First-principles data

Formula & Symmetry & Case & Functional & Remark & Result \\
\hline
Ge5 Te6(1 1 0) surface & C2/m & film thickness 17.5 Å & DFT (r2SCAN) & - & surface energy 0.12 J/m2 \\
Co1 Mn3 & Fm-3m & - & DFT-PBEsol & doubtful & bulk modulus 198 GPa \\
As1 Ga3 Pt4 Sr2 & C222 & neutral platinum self-interstitial (Pt_i), 30-atom host supercell & DFT (r2SCAN) & - & largest shift of a host atom 0.478 Å \\
C4 Li1 N4 Na3 & Pm & - & DD-r2SCANH & - & calculated band gap 11.07 eV \\